DFT results

formula & symmetry & method & formation energy from the elements [eV per atom] \\
\hline
trigonal Ti2TaC2N & P-3m1 & MACE-MPA-0 (machine-learned potential) & -1.12 \\